Calculated properties

formula; symmetry; functional; E_VBM − E_VBM(opposite spin) [eV]; fully spin-polarised energy range at the bottom of the conduction band [eV]
C9H12CuN2O7; No. 2; r²SCAN+rVV10; 0.04; 0.57
PuYbO4; No. 166; r²SCAN+U; 0.82; 1.67
KYbN4H8; No. 15; r²SCAN; 0.16; 2.22
VInSbO6; No. 15; r²SCAN+U; 1.12; 0.70
VP5O15; No. 7; r²SCAN+rVV10; 0.10; 0.46
Fe3O2F4; No. 5; r²SCAN+U; 1.21; 0.17
Li4CoF6; Cmcm; r²SCAN+U; 1.02; 1.55
Cs2Sc2US6; C2/m; r²SCAN+rVV10; 1.38; 0.49
ScCuAgF6; No. 15; r²SCAN+U; 0.02; 1.79
CaTaWO6; P42nm; r²SCAN+U; 1.33; 0.37
alpha-nickel diphosphate; No. 14; r²SCAN+U; 0.05; 0.05
MnCr2Se4; Fd-3m; r²SCAN; 1.05; 0.52
NpLa2CaN4; No. 42; r²SCAN; 0.96; 0.22
M'-type ytterbium orthotantalate; -; r²SCAN; 0.26; 3.37
VNpSrO6; No. 149; r²SCAN+U; 1.49; 0.70
vanadium disulfate; No. 1; r²SCAN+U; 0.78; 0.91
FeBr2·4H2O; No. 14; r²SCAN+U+rVV10; 0.81; 0.00
Mg2MnO4; P4122; r²SCAN+U; 0.26; 0.80
CaV2O10P2; No. 43; r²SCAN+U; 1.39; 0.84
Eu3WO6(BO3); P63; r²SCAN; 0.41; 2.73
MnLi2NaH6; No. 146; r²SCAN; 1.29; 0.42
Na2SrMnBr8; P2/m; r²SCAN+U+rVV10; 0.12; 2.49
Pa6MnCl15; No. 42; r²SCAN+U+rVV10; 0.27; 0.24
SnPuCsTe3; No. 11; r²SCAN+rVV10; 0.26; 0.32